DFT results

- amorphous InGaZnO4, In atom (neighbours O at 2.09, 2.17, 2.25, 2.26 and 2.50 Å; nearest metal Zn at 3.22 Å; 2.15 Å from the defect) with the most spin in its sphere at an O vacancy holding one H (charge 0; as H on metal; the missing O was bonded to 2 In, 1 Ga and 1 Zn; nearest metals In at 1.9 Å, In at 2.1 Å, Zn at 2.2 Å, Ga at 3.3 Å and Ga at 3.4 Å): LAK on r²SCAN geometries (remark: not checked against measurements; a learned potential made the glass; it may ionize in a larger cell; the isotropic part lacks core polarization; this form is never the stable one in HSE06) isotropic hyperfine interaction with the indium-115 nucleus 3643 MHz, ¹¹⁵In A-tensor principal value (smallest by absolute value) 3558 MHz, principal hyperfine parameter Aii of ¹¹⁵In (second largest in magnitude) 3558 MHz, strongest principal hyperfine coupling to the indium-115 nucleus 3812 MHz